Simulation summary

Ti<sub>2</sub>Nb<sub>4</sub>Ni<sub>9</sub> (space group Cm, no. 8) | HSE12 | atomic volume 13.0 A^3/atom